Mo(110)-(2×1)-O (θ = 1/2, 3-fold hollow sites), surface Mo atom (bonded to 2 O and 10 Mo, and to Mo of the adsorbate; 1.2 Å below the adsorbate-free surface's top heavy atom) beside the adsorbed product of the step MoO2Cl2 → MoO2Cl* + Cl*, areal coverage of 0.89 per square nanometer by RPBE ΔSCF on r2SCAN+rVV10 geometries (remark: its lab check passed, but had no case like this; the product may have lower forms) -> E_B(Mo 3d5/2) (E_F = 0, calibrated to one experimental line) 228.08 eV, ΔBE(Mo 3d5/2) vs. the substrate peak 0.18 eV